SnAgAu2 (P-6m2, hexagonal), (11-20) face, 4.2 Å thick layer by PET-OMat-S (machine-learned potential) => surface energy 0.59 J/m2
TiZrGeSi3 (C2, monoclinic), (100) face, 8.7 Å thick layer by DFT-PBEsol => surface energy 1.73 J/m2
WPdSi (Pnma), (010) surface, 7.3 Å film by PET-MAD-S 1.6 (machine-learned potential) => surface energy 2.22 J/m2
Cu3Si (I4/mmm, tetragonal), (100) face, 5.4 Å thick layer by PET-MAD-S 1.6 (machine-learned potential) => surface energy 1.55 J/m2
LiAg2Cd (P4/mmm), (110) surface, 9.1 Å film by PBE+D3(BJ) (remark: doubtful: it includes the strain energy of another functional's geometry) => surface energy 1.11 J/m2
RuTiO4 (Cmmm, orthorhombic), (100) face, 6.4 Å thick layer by DFT-PBEsol => surface energy 0.93 J/m2
ZrVP (Pnma), (100) surface, 6.6 Å film by DFT-PBEsol => surface energy 2.60 J/m2
In2Si2O7 (C2/m), (110) surface, 10.4 Å film by SevenNet-l3i5 (machine-learned potential) => surface energy 0.78 J/m2
Cu3Sn (P63/mmc), (0001) surface, 6.3 Å film by PET-MAD-S 1.6 (machine-learned potential) => surface energy 1.07 J/m2
Al4SiO8 (C2/m, monoclinic), (001) face, 7.4 Å thick layer by RPBE (remark: doubtful: it includes the strain energy of another functional's geometry) => surface energy 1.50 J/m2
CuNiCo2 (I4/mmm, tetragonal), (100) face, 3.4 Å thick layer by EAM (force field) => surface energy 1.92 J/m2
B2 AlRh (Pm-3m, cubic), (110) face, 4.2 Å thick layer by PET-OMAD-S (machine-learned potential) => surface energy 2.02 J/m2
monoclinic InGaO3 (C2/m), (100) surface, 12.9 Å film by revPBE+D3(BJ) (remark: doubtful: it includes the strain energy of another functional's geometry) => surface energy 0.75 J/m2
Nb4PBr (P4mm, tetragonal), (110) face, 9.5 Å thick layer by DFT-PBE => surface energy 1.03 J/m2
Al2In3P4Sb (Cm, monoclinic), (010) face, 4.1 Å thick layer by SCAN (remark: doubtful: it includes the strain energy of another functional's geometry) => surface energy 0.58 J/m2
zinc-blende BiIn, (110) face, 9.7 Å thick layer by PET-MAD-S 1.6 (machine-learned potential) => surface energy 0.36 J/m2
SnCdTe3 (R3m, rhombohedral), (11-20) face, 8.9 Å thick layer by DFT-r2SCAN (remark: doubtful: it includes the strain energy of another functional's geometry) => surface energy 0.04 J/m2
PbMg5 (P-62m, hexagonal), (10-10) face, 14.5 Å thick layer by EAM (force field) => surface energy 0.45 J/m2
rock-salt PbSe, (001) face, 15.2 Å thick layer by PET-MAD-S 1.6 (machine-learned potential) => surface energy 0.26 J/m2
Co2Pd (P-3m1, trigonal), (10-10) face, 6.8 Å thick layer by MACE-MPA-0 (machine-learned potential) => surface energy 1.88 J/m2
half-Heusler BiNiY, (110) face, 11.3 Å thick layer by MACE-MPA-0+D3(BJ) (machine-learned potential) => surface energy 1.44 J/m2
chalcopyrite InAgSe2, (110) face, 8.8 Å thick layer by DFT (LDA) => surface energy 0.45 J/m2
Al4Ni (I4/m, tetragonal), (110) face, 4.3 Å thick layer by MEAM (force field) => surface energy 1.20 J/m2
MnP-type PdSi, (010) face, 6.9 Å thick layer by DFT-PBEsol => surface energy 1.61 J/m2